Computed values

Q: What does LAK with a full core hole on r2SCAN geometries give for an O atom (neighbours Ga at 1.87 Å (which has 4 O), Ga at 2.04 Å (5 O), Zn at 2.24 Å (5 O), In at 2.25 Å (6 O), Zn at 2.48 Å (3 O); 3.72 Å from the defect) at an O vacancy (charge 0; the missing O was bonded to 1 In and 2 Zn; nearest metals Zn at 1.4 Å, In at 1.7 Å, Zn at 1.8 Å, In at 3.2 Å and Zn at 3.5 Å) in amorphous InGaZnO4 (cooled at 270 K/ps) (1 eV broadening, energy scale calibrated to ZnO's measured peak) (remark: such values missed their lab check; a learned potential made the glass; the structure isn't a minimum in HSE06)?
A: The photon energy at which the O K-edge absorption cross section first reaches 0.25 Mb is 532.17 eV, the O K-edge XAS intensity-weighted average energy (IWAE, 528–548 eV) is 538.47 eV, the location of the 1st of 2 maxima in the O K-edge absorption cross-section is 534.6 eV and the energy of the 2nd of 2 peaks in the O K-edge XANES is 538.8 eV.

Task: estimate the LAK with a full core hole on r2SCAN geometries result for an O atom (neighbours Ga at 1.82 Å (which has 5 O), In at 2.11 Å (6 O), In at 2.16 Å (5 O)) in amorphous mixed oxide of indium, gallium and zinc in the atomic proportions 1:2:1 (defect-free, quenched sample 1, 1 eV broadening, energy scale calibrated to ZnO's measured peak) (remark: such values missed their lab check; a learned potential made the glass).
Answer: photon energy at which the O K-edge absorption cross section first reaches 0.25 Mb 531.81 eV, O K-edge XAS intensity-weighted average energy (IWAE, 528–548 eV) 538.80 eV, location of the 1st of 4 maxima in the O K-edge absorption cross-section 533.2 eV, energy of the 2nd of 4 peaks in the O K-edge XANES 535.7 eV, O K-edge photoabsorption peak location (no. 3 of 4) 538.3 eV and O K-edge XAS peak position (4th of 4 peaks) 545.7 eV